Computed values

We ran r2SCAN+rVV10 on BiSiTe3 (R-3, no. 148) and found that its energy cost of exfoliation per unit area (ΔE_exf) is 16.2 meV/Å^2, its exfoliation energy per atom is 75 meV/atom and its ionization potential of the 2D sheet is 5.52 eV.
When NbS4Zr (P2/m, no. 10) is calculated with r2SCAN+rVV10, the energy cost of exfoliation per unit area (ΔE_exf) is 19.5 meV/Å^2, the exfoliation energy per atom is 70 meV/atom, the interlayer binding energy for an energetically more favourable stacking is 21.8 meV/Å^2, the single-layer electronic density of states at the Fermi energy is 0.40 per eV per atom and the monolayer work function is 5.51 eV.
We ran r2SCAN+rVV10 on Ga2Te3 (P21/c) and found that its energy cost of exfoliation per unit area (ΔE_exf) is 14.8 meV/Å^2, its exfoliation energy per atom is 68 meV/atom and its ionization potential of the 2D sheet is 4.86 eV.
When CrS3Si (R-3, no. 148) is calculated with r2SCAN+rVV10, the energy cost of exfoliation per unit area (ΔE_exf) is 19.4 meV/Å^2, the exfoliation energy per atom is 58 meV/atom, the ionization potential of the 2D sheet is 6.32 eV and the monolayer electron affinity is 4.47 eV.
When AtFeO2Sb (P21/m, no. 11) is calculated with r2SCAN+rVV10, the energy cost of exfoliation per unit area (ΔE_exf) is 19.7 meV/Å^2, the exfoliation energy per atom is 56 meV/atom, the ionization potential of the 2D sheet is 4.38 eV and the monolayer electron affinity is 4.10 eV.
We ran r2SCAN+rVV10 on NbNi2Se2Te (P21/m, no. 11) and found that its energy cost of exfoliation per unit area (ΔE_exf) is 20.1 meV/Å^2, its exfoliation energy per atom is 64 meV/atom, its interlayer binding energy for an energetically more favourable stacking is 22.6 meV/Å^2, its single-layer electronic density of states at the Fermi energy is 0.45 per eV per atom and its monolayer work function is 4.99 eV.
We ran r2SCAN+rVV10 on CoMnSe2 (P-4m2) and found that its energy cost of exfoliation per unit area (ΔE_exf) is 19.2 meV/Å^2, its exfoliation energy per atom is 80 meV/atom, its single-layer electronic density of states at the Fermi energy is 0.25 per eV per atom and its valence–conduction band overlap in the monolayer is 0.23 eV.
When InCrBr6 (C2) is calculated with r2SCAN+U+rVV10, the energy cost of exfoliation per unit area (ΔE_exf) is 12.4 meV/Å^2, the exfoliation energy per atom is 58 meV/atom, the ionization potential of the 2D sheet is 7.44 eV and the monolayer electron affinity is 4.94 eV.
When C10H8Cl2MnN2 (Pban, no. 50) is calculated with r2SCAN+rVV10, the energy cost of exfoliation per unit area (ΔE_exf) is 19.9 meV/Å^2, the exfoliation energy per atom is 36 meV/atom, the ionization potential of the 2D sheet is 4.42 eV, the monolayer electron affinity is 3.59 eV and the layer thickness z_max − z_min from atomic coordinates is 4.12 Å.
When Br6GeNp (C2/m, no. 12) is calculated with r2SCAN+rVV10, the energy cost of exfoliation per unit area (ΔE_exf) is 12.8 meV/Å^2, the exfoliation energy per atom is 72 meV/atom and the ionization potential of the 2D sheet is 6.77 eV.
We ran r2SCAN+rVV10 on NbP2Se6 (P1) and found that its energy cost of exfoliation per unit area (ΔE_exf) is 16.8 meV/Å^2, its exfoliation energy per atom is 66 meV/atom, its ionization potential of the 2D sheet is 5.43 eV and its monolayer electron affinity is 4.76 eV.
We ran r2SCAN+rVV10 on Te2W (C2/m, no. 12) and found that its energy cost of exfoliation per unit area (ΔE_exf) is 20.8 meV/Å^2, its exfoliation energy per atom is 76 meV/atom, its single-layer electronic density of states at the Fermi energy is 0.13 per eV per atom, its valence–conduction band overlap in the monolayer is 0.06 eV and its monolayer work function is 4.64 eV.
We ran r2SCAN+rVV10 on F4Pb (I4/mmm, no. 139) and found that its energy cost of exfoliation per unit area (ΔE_exf) is 27.6 meV/Å^2, its exfoliation energy per atom is 101 meV/atom and its ionization potential of the 2D sheet is 11.05 eV.
We ran r2SCAN+U+rVV10 on Cr3O8 (P-1, no. 2) and found that its energy cost of exfoliation per unit area (ΔE_exf) is 22.7 meV/Å^2, its exfoliation energy per atom is 55 meV/atom, its ionization potential of the 2D sheet is 8.28 eV and its monolayer electron affinity is 7.50 eV.
We ran r2SCAN+rVV10 on MnTe6V2 (C2/m, no. 12) and found that its energy cost of exfoliation per unit area (ΔE_exf) is 22.5 meV/Å^2, its exfoliation energy per atom is 94 meV/atom, its single-layer electronic density of states at the Fermi energy is 0.43 per eV per atom, its monolayer work function is 5.04 eV and its net magnetic moment of the monolayer is 5.74 μB per formula unit.
When Cl7In2Sn2Tl (C2/m, no. 12) is calculated with r2SCAN+rVV10, the energy cost of exfoliation per unit area (ΔE_exf) is 15.3 meV/Å^2, the exfoliation energy per atom is 112 meV/atom and the rigid-layer exfoliation energy is 19.1 meV/Å^2.
We ran r2SCAN+rVV10 on AsTe2Ti2 (R-3m, no. 166) and found that its energy cost of exfoliation per unit area (ΔE_exf) is 23.6 meV/Å^2, its exfoliation energy per atom is 56 meV/atom, its single-layer electronic density of states at the Fermi energy is 0.44 per eV per atom, its monolayer work function is 5.00 eV and its layer thickness z_max − z_min from atomic coordinates is 6.36 Å.
When GeSnTe2 (R3m, no. 160) is calculated with r2SCAN+rVV10, the energy cost of exfoliation per unit area (ΔE_exf) is 25.8 meV/Å^2, the exfoliation energy per atom is 98 meV/atom, the interlayer binding energy for an energetically more favourable stacking is 31.9 meV/Å^2 and the vacuum level difference between the two sides of the monolayer is 0.99 eV.
We ran r2SCAN+rVV10 on Br2FGd (P63/mmc, no. 194) and found that its energy cost of exfoliation per unit area (ΔE_exf) is 12.7 meV/Å^2, its exfoliation energy per atom is 44 meV/atom, its ionization potential of the 2D sheet is 7.89 eV and its monolayer electron affinity is 4.36 eV.
We ran r2SCAN+rVV10 on F6HfIn2 (P-3m1, no. 164) and found that its energy cost of exfoliation per unit area (ΔE_exf) is 15.0 meV/Å^2, its exfoliation energy per atom is 53 meV/atom, its rigid-layer exfoliation energy is 28.2 meV/Å^2 and its ionization potential of the 2D sheet is 6.25 eV.
We ran r2SCAN+rVV10 on C14H14MnN10 (P-1) and found that its energy cost of exfoliation per unit area (ΔE_exf) is 14.2 meV/Å^2, its exfoliation energy per atom is 17 meV/atom, its ionization potential of the 2D sheet is 3.68 eV and its monolayer electron affinity is 2.92 eV.
We ran r2SCAN+U+rVV10 on NiO8Re2 (C2/m, no. 12) and found that its energy cost of exfoliation per unit area (ΔE_exf) is 23.1 meV/Å^2, its exfoliation energy per atom is 58 meV/atom and its rigid-layer exfoliation energy is 30.0 meV/Å^2.
When Br4KOTa (C2, no. 5) is calculated with r2SCAN+rVV10, the energy cost of exfoliation per unit area (ΔE_exf) is 13.9 meV/Å^2, the exfoliation energy per atom is 58 meV/atom, the ionization potential of the 2D sheet is 7.38 eV and the monolayer electron affinity is 4.88 eV.
When ClSeSrTl (R3m, no. 160) is calculated with r2SCAN+rVV10, the energy cost of exfoliation per unit area (ΔE_exf) is 17.0 meV/Å^2, the exfoliation energy per atom is 70 meV/atom, the interlayer binding energy for an energetically more favourable stacking is 17.3 meV/Å^2 and the vacuum level difference between the two sides of the monolayer is 1.40 eV.
We ran r2SCAN+rVV10 on BiGeTe3 (P21/m) and found that its energy cost of exfoliation per unit area (ΔE_exf) is 21.9 meV/Å^2, its exfoliation energy per atom is 66 meV/atom, its interlayer binding energy for an energetically more favourable stacking is 22.6 meV/Å^2, its single-layer electronic density of states at the Fermi energy is 0.34 per eV per atom and its monolayer work function is 5.15 eV.
When TlSrSeBr (R3m) is calculated with r2SCAN+rVV10, the energy cost of exfoliation per unit area (ΔE_exf) is 20.1 meV/Å^2, the exfoliation energy per atom is 85 meV/atom, the rigid-layer exfoliation energy is 24.6 meV/Å^2 and the interlayer binding energy for an energetically more favourable stacking is 21.0 meV/Å^2.
When CuInP2Se6 (P-31c, no. 163) is calculated with r2SCAN+rVV10, the energy cost of exfoliation per unit area (ΔE_exf) is 17.5 meV/Å^2, the exfoliation energy per atom is 62 meV/atom, the ionization potential of the 2D sheet is 5.22 eV and the monolayer electron affinity is 4.30 eV.
We ran r2SCAN+rVV10 on AgAuCl2I2 (C2/c, no. 15) and found that its energy cost of exfoliation per unit area (ΔE_exf) is 16.1 meV/Å^2, its exfoliation energy per atom is 79 meV/atom and its ionization potential of the 2D sheet is 6.30 eV.
We ran r2SCAN+rVV10 on SSn (Cmc21, no. 36) and found that its energy cost of exfoliation per unit area (ΔE_exf) is 30.4 meV/Å^2, its exfoliation energy per atom is 131 meV/atom and its ionization potential of the 2D sheet is 4.95 eV.
We ran r2SCAN+rVV10 on Hf2ZrSe6 (C2/m) and found that its energy cost of exfoliation per unit area (ΔE_exf) is 16.6 meV/Å^2, its exfoliation energy per atom is 68 meV/atom and its interlayer binding energy for an energetically more favourable stacking is 18.8 meV/Å^2.
We ran r2SCAN+rVV10 on AlBiS3 (Ama2, no. 40) and found that its energy cost of exfoliation per unit area (ΔE_exf) is 11.9 meV/Å^2, its exfoliation energy per atom is 29 meV/atom and its interlayer binding energy for an energetically more favourable stacking is 15.3 meV/Å^2.
When AlIn2SbSe6 (C2/c, no. 15) is calculated with r2SCAN+rVV10, the energy cost of exfoliation per unit area (ΔE_exf) is 13.3 meV/Å^2, the exfoliation energy per atom is 63 meV/atom and the interlayer binding energy for an energetically more favourable stacking is 14.1 meV/Å^2.